{"compound": "monoclinic GaBaP₂O₈", "space_group": "No. 12", "system": "Se incorporated on the P sublattice, site fraction 1/8", "method": "hybrid DFT (HSE06)", "remark": "doubtful: it includes the strain energy of another functional's geometry", "substitution energy E_sub [eV]": 4.00}